{"compound": "gallium nitride (GaN)", "system": "point defect Ir_Ga, charge -1, spin 3/2, about C3v symmetry, nucleus: Ga with 4 N at 1.95 Å, 5.25 Å from the atom with the most spin", "method": "DFT-HSE06", "nuclear quadrupole coupling constant (NQCC) of gallium-69 [MHz]": -0.74, "net spin within the atom's Voronoi cell [electrons]": 0.003, "s-projected spin magnetization within the atom's PAW sphere [electrons]": 0.001, "p-orbital spin population in the atom's PAW sphere [electrons]": 0.002}